According to r2SCAN+rVV10, the band of the antisymmetric deformation of CH3 bonded to O (2 modes per cell) at the reacting site after the step O-HfCl3* + MeOH → O-HfCl2(OMe)* + HCl (earlier: HfCl4 binds at O-H and loses Cl as HCl) on SiO₂(101) (α-cristobalite, 4.9 single silanols/nm²) (slab model with a cell area of 1.6 nm²) (remark: not checked against measurements; the product may have lower forms) has an integrated IR absorption intensity per cell, polarised along the surface normal of 5.5 km/mol.